Computed values

PBE gives CsRbMg$_{2}$Cl$_{6}$ [P$\bar{6}$m2] (-2% biaxial strain parallel to (0001)) a (0001) out-of-plane strain of 0.326 %.
PBEsol predicts that TaW$_{4}$ [R$\bar{3}$m] has a density of states within about 0.2 eV of the Fermi energy of 0.383 states/eV per atom.
PBEsol predicts that Ag$_{5}$CuSn$_{2}$ [Pmm2] (+1.5% strain along the [100] axis, no transverse cell relaxation) has a density of states within about 0.2 eV of the Fermi energy of 0.266 states/eV per atom, a strain energy of 1.680 meV atom⁻¹ and a uniaxial stress (tension positive) of 2.197 GPa.
PBEsol predicts that MgCdZn$_{2}$Se$_{4}$ [Pm] has an electron band mass of 0.10 m₀.
PBE predicts that BaSr$_{2}$MgGe$_{2}$O$_{8}$ [P$\bar{3}$m1] (-1.5% biaxial strain parallel to (0001)) (remark: doubtful) has a directionally averaged hole effective mass (harmonic mean) of 1.635 m₀.
WC gives NbCo2Ni [P4/mmm] a magnetic moment per atom of 0.18 μB per atom.
GW (G0W0@PBE) predicts that InAlBN$_{3}$ [P3m1] has a computed bandgap of 1.95 eV.
r2SCAN gives a sheet of PtSe$_{2}$ a mean nearest-neighbour distance of 2.511 Å, a thickness excluding van der Waals radii of 2.640 Å, an a of 3.700 Å and a ⟨d$_{NN}$⟩ (Pt site, 6-fold coordination) of 2.511 Å.